Calculations on antiperovskite La3AlN [Pm-3m] with r2SCAN yield a surface energy of the lowest termination of the easiest face of 0.78 J/m² and a work function of the lowest termination of the easiest face of 2.71 eV.
With r2SCAN+rVV10, we obtain for W2Tl6TeO18 [P321] a density of 9.35 g/cm³, an energy above competing phases of 45 meV/atom and a cohesive energy of 4.46 eV/atom.
Calculations on SnAlCaN3 [Cc] with the study of doping limits (r2SCAN, against HSE06's band edges) yield a n-type doping limit below the conduction-band bottom of 0.78 eV, a p-type doping limit above the valence-band top of 1.39 eV and a lower doping limit of 0.78 eV.
With r2SCAN, we obtain for orthorhombic BaI2 [Pnma] a depth of the self-trapped hole's level of 1.89 eV and a hole self-trapping energy of 0.66 eV.
Calculations on ZrSb2O7 [C2/c] with r2SCAN yield a shear modulus of 91 GPa and a Young's modulus of 229 GPa.
With the study of a defect (r2SCAN+rVV10, against HSE06's band edges, with one trapped carrier's self-interaction removed), we obtain for a Zn-for-Ga substitution in GaSeI [I4_1/a] a defect's formation energy in mid-gap, under the growth that favours it of 0.47 eV.
Calculations on the (20-21) surface of NiAs-type PtSn [P63/mmc] with PBEsol yield a work function of 4.56 eV.
Calculations on HgRa3Na2As2S2 [P-3m1] with r2SCAN yield an energy of formation of -1.32 eV/atom.